Relaxed structures from a DFT study of a Si vacancy near the interface of nitrided SiO2 on the polar faces of 4H-SiC

They can include metastable forms and reference structures, such as a clean host or a free molecule. Learned potentials proposed many of the starting structures, and made any amorphous part.

A periodic cell (C166H6N26O124Si243, charge -3, net moment 1 μB), relaxed in HSE06:
565
Lattice="10.6704 11.089 0 -11.524 11.089 0 -0.4669 -0.38 26.8402" pbc="T T T"
C 0.022 18.789 0.542
C -3.536 11.777 0.578
C 7.561 11.797 0.555
C 3.288 7.294 0.721
C 0.204 7.953 0.712
C 1.607 13.128 0.746
C -9.424 13.212 0.743
C 2.895 18.384 0.723
N 0 0.24 0.785
C -0.987 3.008 0.833
C -4.759 6.528 0.784
N 8.016 8.643 0.769
C -1.397 14.011 0.836
C -5.238 17.53 0.794
C 1.214 5.073 0.897
N -2.725 8.793 0.928
N -5.687 9.565 0.909
N 5.328 9.585 0.897
N -0.56 10.967 0.936
C 0.79 16.096 0.899
N -1.852 5.853 1.039
N 2.424 10.246 0.976
N -8.634 10.274 0.958
N -6.505 12.468 0.965
N 4.572 12.47 0.958
N -4.432 14.676 1.011
N 6.668 14.709 0.998
N -7.332 15.374 1.011
N 3.768 15.371 1.006
N -2.299 16.892 1.023
Si 7.111 9.937 1.226
Si -6.065 7.858 1.333
Si 5.047 7.863 1.297
Si -1.053 9.286 1.33
Si -4 10.005 1.295
Si -1.798 12.217 1.345
Si 9.371 12.216 1.293
Si 1.556 19.668 1.309
Si 0.766 3.33 1.439
Si 2.948 5.52 1.447
Si -3.052 7.084 1.437
Si 1.993 8.547 1.357
Si -6.976 10.763 1.394
Si 4.125 10.755 1.394
Si 1.145 11.402 1.396
Si -9.983 11.474 1.36
Si -4.845 12.987 1.389
Si 6.275 12.976 1.359
Si -7.755 13.693 1.395
Si 3.341 13.674 1.396
Si 2.511 16.606 1.449
Si -3.534 18.204 1.392
Si -2.318 4.152 1.455
Si -0.161 6.253 1.493
Si 0.341 14.397 1.458
Si -2.758 15.234 1.46
Si -5.694 15.851 1.469
Si 5.418 15.864 1.46
Si -0.619 17.313 1.472
C -6.105 7.777 3.237
C 4.996 7.774 3.22
C -0.973 9.237 3.241
C -3.969 10.028 3.22
C 7.123 10.032 3.196
C -1.844 12.218 3.246
C 9.254 12.225 3.227
C 1.557 19.589 3.22
C 0.747 3.332 3.313
C -2.272 4.095 3.326
C 2.884 5.565 3.319
C -0.121 6.289 3.346
C -3.124 7.061 3.311
C 1.992 8.495 3.255
C -6.954 10.734 3.282
C 4.131 10.742 3.284
C -9.933 11.471 3.276
C 1.146 11.467 3.284
C -4.811 12.939 3.279
C 6.282 12.949 3.258
C -7.801 13.68 3.294
C 3.282 13.683 3.289
C 0.316 14.415 3.322
C -2.695 15.17 3.328
C -5.666 15.908 3.336
C 5.425 15.922 3.327
C 2.45 16.655 3.318
C -0.553 17.38 3.323
C -3.545 18.136 3.299
C -1.402 20.333 3.396
Si 8.863 10.459 3.811
Si 0.293 1.584 3.879
Si 2.453 3.824 3.923
Si -0.55 4.552 3.931
Si -3.542 5.327 3.939
Si 4.591 6.068 3.915
Si 1.594 6.784 3.922
Si -1.409 7.535 3.924
Si -4.404 8.299 3.886
Si 6.721 8.307 3.851
Si -7.412 9.008 3.869
Si 3.72 9.006 3.874
Si 0.724 9.735 3.892
Si -2.262 10.485 3.869
Si -5.255 11.228 3.902
Si 5.864 11.22 3.878
Si -8.251 11.956 3.906
Si 2.86 11.96 3.913
Si -0.13 12.693 3.908
Si -3.119 13.445 3.911
Si 7.991 13.427 3.889
Si -6.098 14.179 3.923
Si 5.005 14.175 3.908
Si 2.023 14.923 3.927
Si -0.98 15.664 3.929
Si -3.963 16.434 3.932
Si 4.149 17.154 3.92
Si 1.147 17.892 3.9
Si -1.836 18.676 3.894
Si 0.247 20.825 3.858
C 0.298 1.606 5.791
C 2.447 3.835 5.814
C -0.55 4.569 5.817
C -3.544 5.328 5.822
C 4.58 6.064 5.809
C 1.587 6.791 5.816
C -1.411 7.537 5.812
C -4.403 8.284 5.794
C 6.695 8.284 5.783
C -7.388 9.004 5.786
C 3.71 9.004 5.789
C 0.726 9.735 5.792
C -2.262 10.478 5.776
C 8.813 10.5 5.774
C -5.248 11.226 5.805
C 5.841 11.231 5.793
C -8.229 11.967 5.809
C 2.857 11.965 5.809
C -0.13 12.694 5.801
C -3.113 13.437 5.806
C 7.98 13.446 5.795
C -6.091 14.181 5.814
C 5.002 14.185 5.802
C 2.017 14.926 5.814
C -0.976 15.655 5.815
C -3.971 16.408 5.822
C 4.15 17.153 5.81
C 1.155 17.885 5.805
C -1.846 18.598 5.818
C 0.328 20.834 5.797
Si 0.733 3.325 6.406
Si -2.267 4.08 6.405
Si 2.879 5.561 6.416
Si -0.128 6.3 6.413
Si -3.121 7.05 6.425
Si -6.11 7.787 6.42
Si 5.004 7.787 6.415
Si 2.012 8.512 6.426
Si -0.98 9.256 6.418
Si -3.971 9.999 6.416
Si 7.134 10.005 6.4
Si -6.962 10.729 6.414
Si 4.144 10.731 6.411
Si -9.942 11.454 6.397
Si 1.153 11.459 6.405
Si -1.837 12.199 6.403
Si 9.256 12.192 6.388
Si -4.819 12.949 6.424
Si 6.281 12.947 6.412
Si -7.797 13.687 6.415
Si 3.299 13.692 6.413
Si 0.305 14.427 6.411
Si -2.693 15.177 6.407
Si -5.67 15.914 6.424
Si 5.421 15.913 6.423
Si 2.439 16.661 6.413
Si -0.566 17.399 6.409
Si -3.542 18.139 6.416
Si 1.574 19.612 6.422
Si -1.41 20.349 6.35
C -1.408 1.109 8.282
C 0.736 3.339 8.3
C -2.271 4.091 8.286
C -5.251 4.823 8.319
C 2.878 5.563 8.303
C -0.134 6.31 8.296
C -3.117 7.046 8.323
C -6.106 7.778 8.319
C 4.99 7.778 8.318
C -9.09 8.509 8.332
C 2.005 8.512 8.33
C -0.979 9.261 8.317
C -3.971 9.995 8.314
C 7.121 9.995 8.311
C -6.959 10.726 8.32
C 4.137 10.727 8.318
C -9.94 11.459 8.29
C 1.156 11.453 8.29
C -1.836 12.193 8.286
C -4.819 12.952 8.319
C 6.278 12.953 8.313
C -7.792 13.695 8.301
C 3.306 13.694 8.298
C 0.309 14.426 8.301
C -2.697 15.179 8.288
C -5.678 15.912 8.321
C 2.45 16.653 8.3
C -0.557 17.396 8.297
C -3.549 18.134 8.323
C -1.406 20.351 8.293
Si -1.005 2.836 8.862
Si -3.966 3.592 8.931
Si 1.164 5.095 8.886
Si -1.83 5.803 8.93
Si -4.827 6.547 8.943
Si -2.686 8.773 8.941
Si -5.681 9.495 8.946
Si 5.422 9.495 8.943
Si -8.673 10.236 8.949
Si -11.644 10.98 8.919
Si -0.544 10.984 8.935
Si -3.539 11.719 8.936
Si 7.561 11.717 8.926
Si -6.53 12.455 8.937
Si 4.572 12.455 8.934
Si -9.491 13.167 8.885
Si 1.608 13.169 8.885
Si -1.433 13.93 8.864
Si -4.394 14.685 8.934
Si -7.38 15.417 8.947
Si 3.716 15.418 8.944
Si 0.736 16.189 8.888
Si -2.257 16.899 8.926
Si -5.251 17.639 8.942
Si -0.141 19.117 8.937
Si -3.108 19.865 8.925
Si -7.813 7.281 8.955
Si 3.29 7.28 8.954
Si 0.292 8.021 8.95
Si 2.431 10.235 8.953
C -1.013 2.838 10.716
C 1.619 13.157 10.75
C -1.44 13.925 10.717
C -3.959 3.599 10.832
C 1.165 5.11 10.753
C -1.825 5.802 10.837
C -4.822 6.546 10.843
C -2.683 8.781 10.838
C 5.411 9.484 10.85
C -11.634 10.993 10.837
C -0.536 10.994 10.844
C -3.536 11.724 10.836
C 7.56 11.724 10.831
C -6.532 12.456 10.837
C 4.565 12.456 10.836
C -9.478 13.159 10.751
C -4.386 14.688 10.833
C 0.74 16.198 10.754
C -2.253 16.891 10.835
C -5.251 17.635 10.844
C -3.11 19.871 10.831
C -7.817 7.27 10.867
C 3.278 7.271 10.867
C 0.278 8.019 10.864
C -5.684 9.484 10.851
C -8.675 10.23 10.867
C 2.422 10.229 10.869
C -7.378 15.419 10.861
C 3.72 15.419 10.859
C -0.149 19.108 10.858
Si 0.731 3.336 11.136
Si 0.305 14.426 11.137
Si -1.389 1.144 11.425
Si -2.232 4.064 11.431
Si -3.107 7.049 11.431
Si 7.119 10.001 11.443
Si -1.816 12.235 11.432
Si -4.826 12.965 11.435
Si 6.273 12.963 11.433
Si -2.659 15.156 11.431
Si -3.534 18.141 11.425
Si -5.232 4.823 11.474
Si 2.844 5.542 11.486
Si -0.121 6.277 11.484
Si -6.113 7.752 11.489
Si 4.985 7.753 11.489
Si -9.116 8.496 11.477
Si 1.984 8.496 11.483
Si -0.98 9.283 11.472
Si -3.98 10.001 11.45
Si -6.96 10.727 11.456
Si 4.139 10.727 11.456
Si -9.937 11.485 11.492
Si 1.163 11.485 11.498
Si -7.821 13.691 11.457
Si 3.278 13.69 11.456
Si -5.66 15.914 11.474
Si 2.418 16.631 11.485
Si -0.548 17.369 11.478
Si -1.408 20.372 11.463
C 0.733 3.331 12.863
C 0.307 14.419 12.863
C -1.371 1.173 13.33
C -3.099 7.061 13.299
C -3.989 10.012 13.339
C 7.108 10.012 13.335
C -6.962 10.714 13.35
C -1.798 12.263 13.334
C -4.842 12.976 13.308
C 6.255 12.976 13.306
C -3.525 18.151 13.295
C -2.195 4.051 13.354
C -5.191 4.833 13.394
C 2.822 5.503 13.429
C -0.13 6.253 13.443
C -6.13 7.722 13.415
C 4.967 7.722 13.416
C -9.131 8.486 13.367
C 1.966 8.486 13.372
C -0.987 9.316 13.385
C 4.134 10.714 13.35
C -7.837 13.704 13.37
C 3.26 13.704 13.369
C -2.621 15.141 13.353
C -5.619 15.923 13.393
C 2.397 16.592 13.428
C -0.556 17.343 13.438
C -1.413 20.405 13.379
C -9.934 11.509 13.488
C 1.163 11.509 13.491
Si 0.356 1.842 13.882
Si -2.691 2.358 13.917
Si 2.209 3.737 13.878
Si -0.375 4.383 13.888
Si -3.431 5.333 13.917
Si -7.416 8.984 13.921
Si 3.682 8.984 13.924
Si -2.297 10.558 13.939
Si 8.801 10.556 13.933
Si -5.271 11.253 13.937
Si 5.826 11.252 13.935
Si -0.07 12.932 13.886
Si -3.119 13.451 13.917
Si 1.782 14.827 13.877
Si -0.801 15.474 13.886
Si -3.859 16.425 13.914
Si -1.847 18.676 13.945
Si -1.42 7.585 13.95
Si -4.399 8.266 13.963
Si 6.699 8.267 13.96
Si -8.192 11.98 13.997
Si 2.907 11.981 13.998
Si -6.104 14.219 13.983
Si 4.994 14.218 13.984
Si -6.547 5.962 14.052
Si 4.551 5.963 14.051
Si 1.565 6.734 14.08
Si -10.382 9.747 14.056
Si 0.717 9.747 14.061
Si 1.137 17.824 14.071
C 0.731 3.301 15.176
C 0.306 14.392 15.175
H -4.382 8.262 15.444
H 6.716 8.263 15.441
O -3.132 5.459 15.532
O -7.613 8.942 15.545
O 3.484 8.943 15.548
O -3.565 16.551 15.529
O -2.711 2.189 15.558
O -2.551 10.745 15.576
O 8.547 10.739 15.57
O -7.885 12.062 15.622
O 3.212 12.064 15.624
O -3.138 13.285 15.558
O 4.548 5.674 15.695
N -1.588 7.782 15.666
N -5.226 11.505 15.682
N 5.87 11.503 15.68
N -6.151 14.195 15.747
N 4.948 14.196 15.749
O 4.123 16.762 15.695
N -2.015 18.874 15.66
N 0.735 9.433 15.809
N 0.309 20.521 15.804
N 1.63 6.801 15.863
N 1.202 17.89 15.853
Si 7.491 11.842 16.178
Si -3.606 11.851 16.181
H 0.715 3.272 16.263
Si -8.971 8.442 16.274
Si 2.128 8.444 16.281
Si -6.47 12.558 16.28
Si 4.629 12.558 16.282
H 0.289 14.365 16.263
Si -2.102 6.327 16.424
Si -2.534 17.421 16.418
O -0.733 5.452 16.702
Si -0.615 8.781 16.69
Si -6.508 15.584 16.728
Si 4.591 15.584 16.731
O -1.167 16.542 16.692
Si -1.042 19.871 16.686
Si 0.612 6.267 17.18
Si 0.181 17.354 17.164
O -4.968 5.181 17.707
O -2.869 6.773 17.744
O 0.029 7.692 17.719
O -5.394 16.265 17.702
O -3.302 17.872 17.737
O -0.4 18.776 17.712
O -8.52 8.44 17.803
O 2.577 8.452 17.811
O -1.308 9.704 17.824
O 7.483 11.944 17.757
O -3.613 11.967 17.761
O -7.59 15.019 17.84
O 3.51 15.019 17.845
O -1.728 20.795 17.821
O -6.621 12.603 17.896
O 4.475 12.604 17.899
Si -4.213 6.353 18.519
Si -4.634 17.428 18.521
O 1.156 5.67 18.61
O 0.735 16.747 18.584
O -5.129 7.679 18.682
O 5.97 7.657 18.718
O 0.284 0.669 18.828
O -0.143 11.754 18.827
Si -7.519 13.67 18.751
Si 3.576 13.67 18.755
O -9.004 13.077 18.958
O 2.088 13.079 18.953
Si -1.077 10.481 19.217
Si -1.499 21.569 19.216
Si -8.635 8.859 19.341
O -5.068 10.344 19.299
O 6.035 10.323 19.309
Si -3.9 11.474 19.261
Si 7.198 11.458 19.261
Si 2.466 8.865 19.351
O -9.026 10.426 19.369
O 2.075 10.432 19.387
Si -9.8 11.835 19.572
Si 1.295 11.839 19.573
Si -5.561 8.844 19.724
Si 5.54 8.829 19.753
O -2.525 10.832 19.762
O 8.578 10.829 19.762
O -3.651 5.821 19.928
O -4.052 16.864 19.907
Si 0.68 6.386 20.032
O -7.151 8.778 19.959
O 3.947 8.772 19.972
Si 0.276 17.452 20.014
O -0.956 6.212 20.117
O 1.424 7.85 20.076
O -4.098 12.814 20.133
O 6.99 12.809 20.112
O -1.357 17.272 20.134
O 1.004 18.923 20.068
O -6.889 13.859 20.214
O 4.189 13.858 20.225
O -0.374 9.84 20.566
O -0.791 20.923 20.559
Si -2.289 5.505 20.748
O -2.174 3.877 20.819
Si -2.705 16.587 20.762
O -2.588 14.959 20.879
O -4.882 8.467 21.126
O 6.21 8.459 21.161
O -10.099 11.968 21.166
O 0.983 11.979 21.167
Si -3.176 2.694 21.317
Si -3.609 13.783 21.348
O 1.187 5.69 21.402
O 0.833 16.729 21.352
Si -6.398 13.693 21.745
Si 4.716 13.675 21.744
Si -10.885 10.696 21.84
Si 0.212 10.701 21.84
O -4.981 14.47 21.883
O 6.125 14.467 21.862
O 7.626 10.408 22.141
O -2.521 6.085 22.224
O -3.459 10.389 22.154
O 5.044 12.143 22.157
O -6.062 12.164 22.177
O -2.972 17.218 22.206
O -2.45 1.828 22.467
Si -4.477 9.194 22.494
Si 6.63 9.206 22.52
O -2.899 12.902 22.506
O -7.551 14.199 22.727
O -0.574 0.073 22.761
O -9.835 9.932 22.801
O 1.272 9.94 22.794
O -0.997 11.158 22.78
O 3.591 14.17 22.769
Si 1.3 5.789 23.014
Si -2.558 11.403 23.02
Si 8.537 11.418 23.009
Si 0.885 16.825 22.965
O -5.752 9.814 23.25
O 5.349 9.817 23.276
O -3.763 8.12 23.409
O 7.366 8.15 23.441
O 1.836 4.365 23.507
Si -3.35 6.577 23.503
O 2.357 6.917 23.462
O 1.461 15.429 23.494
Si -3.77 17.691 23.515
O 1.855 18.002 23.472
Si -6.228 11.32 23.552
Si 4.889 11.332 23.559
O -0.548 17.074 23.641
O -4.664 5.661 23.709
O -5.091 16.783 23.709
O -0.08 6.136 23.763
O -7.787 11.293 23.857
O 3.319 11.311 23.855
Si 3.178 3.651 24.025
Si 2.787 14.722 24.049
Si -9.063 10.369 24.173
Si 2.062 10.364 24.159
O 8.169 11.095 24.549
O -6.519 7.289 24.558
O -2.92 11.07 24.574
O 4.198 4.678 24.733
O 4.604 7.3 24.675
Si -5.802 5.86 24.833
O -2.432 6.571 24.805
Si -8.102 7.517 24.785
Si 3.016 7.518 24.807
O -5.377 11.936 24.8
O 5.733 11.982 24.782
O 3.798 15.743 24.782
O -2.815 17.621 24.789
Si 5.305 5.845 24.854
O -8.522 9.051 24.909
O 2.592 9.056 24.905
O -8.872 13.618 25.045
Si -1.354 17.057 25.047
Si -0.958 6.058 25.128
O 1.11 11.219 25.129
O -9.998 11.251 25.121
O 2.217 13.62 25.081
O -0.022 2.216 25.247
O -0.474 13.21 25.247
O -2.789 2.351 25.347
O -3.238 13.411 25.371
O -1.13 4.487 25.471
Si -3.921 11.924 25.55
O -1.544 15.501 25.452
Si 7.196 11.947 25.556
Si 1.434 1.667 25.731
Si 1.01 12.727 25.718
Si -1.352 2.922 25.87
Si -1.783 13.959 25.865
O -0.537 18.097 26.033
O 2.553 6.725 26.143
O 2.22 17.797 26.144
O -5.018 5.941 26.228
O -0.293 7.156 26.154
O -5.445 16.894 26.245
H 0.784 4.694 26.648
H 0.36 15.728 26.649
